Calculations on La₅Al₁₁ in Imm2 with DFT (r2SCAN) yield a density of 4.02 g/cm³, a cohesive energy of 4.14 eV/atom and a states at Fermi level of 0.467 per eV per atom.
Calculations on BiGaO₃ in Cmc2₁ with hybrid DFT (HSE06) yield a theoretical least direct gap of 3.96 eV.
With DFT (r2SCAN), we obtain for melilite-type Y₂Be₂SiO₇ a magnetic moment of 0.00 μB per atom.
With DFT (r2SCAN), we obtain for TlCuFe2Se2S2 in C2/m a density of 5.55 g/cm³, an energy above competing phases of 72 meV/atom and a cohesive energy of 3.73 eV/atom.
With r2SCAN+rVV10, we obtain for Mn4HTe2Br3 in P2221 a volume of 25.9 Å³ per atom.
With DFT (r2SCAN), we obtain for Fe₆H in P4/nmm a shear modulus of 60 GPa and a Young's modulus of 162 GPa.
Calculations on Fe2MoO4 in C2/m with r2SCAN+U yield a theoretical band gap of 1.39 eV.
With revTPSS, we obtain for YScSi in I4/mmm a formation energy of -0.74 eV per atom.